formula  symmetry  system  functional  remark  result
Pb2BiI  R-3m, No. 166  -  r2SCAN meta-GGA  -  mass per unit volume 8.277 g/cm^3; average nearest-neighbor distance 3.280 angstrom; lattice parameter along the a axis 4.716 angstrom; unit-cell parameter c 23.45 angstrom; mean bond length between the Pb site and its 6 nearest neighbours 3.358 angstrom
BiSbS2F2  Pmn21, No. 31  -  r2SCAN+D3(BJ)  -  lowest optical phonon frequency at Γ (imaginary shown as negative) -116.5 cm⁻¹
LaPd2Ga  R-3m, No. 166  on the lattice of LaNi2Ga  HSE06 hybrid DFT  -  calculated energy gap 0.0 eV
La2AlInO6  R-3, No. 148  -  DFT (PBEsol)  -  CBM effective mass 0.70 m0
In2B2N2SbAs  Cm  -  r2SCAN+SOC  -  average volume per atom 16 Å³ per atom
pyrite-type SiN2  -  +2% uniaxial strain along [111]  SevenNet-l3i5 (machine-learned potential)  -  average volume per atom 8 Å³ per atom
AgGaPH  P3m1, No. 156  on the lattice of KGaPH  DFT (PBEsol)  doubtful  ⟨ε_∞⟩ 12.66; directionally averaged long-wavelength refractive index 3.558
InGa4As2P3  R3m, No. 160  -  GFN1-xTB (tight binding)  -  average volume per atom 23 Å³ per atom